Simulation summary

Q: What does r²SCAN give for the (221) surface of ThAl3 [Pm-3m]?
A: The work function is 3.74 eV.

Q: What does r²SCAN give for AuThH (021) [Cmcm, orthorhombic]?
A: The work function is 3.91 eV.

Task: estimate the r2SCAN+rVV10 result for rhombohedral bismuth (02-21) [R-3m, rhombohedral].
Answer: work function 4.22 eV
Experimentally, Bi (R-3m) has a work function of 4.4 eV (average over several experimental determinations).

Q: What does r²SCAN give for the (001) surface of SmRh2Ge2 [I4/mmm] (another cut)?
A: The work function is 2.49 eV.

Task: estimate the r²SCAN result for WV2 (103) [I4/mmm, tetragonal].
Answer: work function 4.88 eV

Q: What does r²SCAN give for InTlPtPdBa (101) [P4/nmm, tetragonal]?
A: The work function is 2.66 eV.

Q: What does r²SCAN give for Pt6Sb (10-11) [P6_3/m, hexagonal]?
A: The work function is 4.85 eV.

Q: What does r²SCAN give for the (023) surface of MoTc2B [Cmcm]?
A: The work function is 4.58 eV.